First-principles data

At the DFT (r2SCAN) level, Nb3Sb2Te5 (space group I-43m) shows a k²_max (thickness-shear mode) of 0.0 %, a thin-film piezo coefficient e31f (max.) of 0.05 C/m² and a maximum harvesting FOM (e31,f)²/(ε_0ε_r) of 0 GPa.

At the r²SCAN+U and HSE06 level, KCoP3O9 (space group P-6c2) shows a k²_max (thickness-shear mode) of 0.1 %, a thin-film piezo coefficient e31f (max.) of 0.06 C/m² and a maximum harvesting FOM (e31,f)²/(ε_0ε_r) of 0.08 GPa.

At the DFT (r2SCAN) level, RbCdN3O6 (space group R3) shows a k²_max (thickness-shear mode) of 3.0 %, a thin-film piezo coefficient e31f (max.) of 0.24 C/m² and a maximum harvesting FOM (e31,f)²/(ε_0ε_r) of 0.98 GPa.

According to r²SCAN+rVV10 and r²SCAN, Sr2SnSeS3 (space group Ama2) has a k²_max (thickness-shear mode) of 17.4 %, a thin-film piezo coefficient e31f (max.) of 0.72 C/m² and a maximum harvesting FOM (e31,f)²/(ε_0ε_r) of 5.5 GPa.